First-principles data

formula & space group & system & method & remark & C$_Q$(⁷⁵As) [MHz] & site spin magnetisation (Voronoi-cell integration) [electrons] \\
\hline
zinc-blende GaAs & F-43m & Ga-site vacancy next to a Si-for-As substitution, charge -1, spin 1/2, about Cs symmetry, nucleus: As with 3 Ga at 2.46 Å, with the most spin & PBEsol on HSE06 geometries & this charge is never the stable one; not a gapped ground state in this method & 23.7 & 0.294 \\